DFT results

Q: What does BLYP+D3 give for Li4ZnCdGe2S8 (space group Amm2) (remark: doubtful: it includes the strain energy of another functional's geometry)?
A: The energy of mixing from Li2CdGeS4 and Li2ZnGeS4 in the I-42m structure is 4.781 meV/atom.